First-principles data

Compound  System  Method  Remark  Quadrupole coupling C_Q of ¹⁷O [MHz]
a-InGaZnO₄ (low density, 4.75 g/cc)  O atom (bonded to 1 In and 2 Zn; 2.95 Å from the defect) at an O vacancy (charge +2; the missing O was bonded to 1 Ga and 2 Zn; nearest metals Ga at 2.5 Å, Zn at 2.8 Å, Zn at 2.9 Å, In at 3.0 Å and Ga at 3.7 Å)  LAK on r²SCAN geometries  such values missed their lab check; a learned potential made the glass  5.31